DFT results

loss of H⁺ from [TeO(HO2)(OH)4]⁻ to give [TeO2(HO2)(OH)3]²⁻ in aqueous solution, ligand, in any protonation state: peroxide; ωB97M-V/C-PCM//B3LYP-D4 with no outer waters and a literature proton hydration energy (remark: the same calculation in ωB97M-V/SMD missed its lab check); pK_a at 25 °C: 14.5
dissociation of aqueous C10H17N2O8⁺ into H⁺ and C10H16N2O8, ligand, in any protonation state: ethylenediaminetetraacetate; PBE0-D3(BJ)/SMD//B3LYP-D4 with no outer waters and a literature proton hydration energy (remark: the same calculation in ωB97M-V/SMD missed its lab check; the method's mean absolute error on like measurements is 3.8 log units); pK_a at 25 °C: 2.4
aqueous equilibrium C6H11N3O2²⁺ ⇌ C6H10N3O2⁺ + H⁺, ligand, in any protonation state: L-histidinate; ωB97M-V/C-PCM//B3LYP-D4 with no outer waters and a literature proton hydration energy (remark: the same calculation in ωB97M-V/SMD missed its lab check); pK_a at 25 °C: -3.1
deprotonation of [MoO2(C4H5O6)(OH)(H2O)] to [MoO2(C4H4O6)(OH)(H2O)]⁻ and H⁺ in aqueous solution, ligand, in any protonation state: L-tartrate; ωB97M-V/SMD//B3LYP-D4 with no outer waters and a literature proton hydration energy (remark: this method missed its lab check; the method's mean absolute error on like measurements is 4.1 log units); pK_a at 25 °C: -3.0; standard reaction Gibbs energy at 25 °C: -17.2 kJ/mol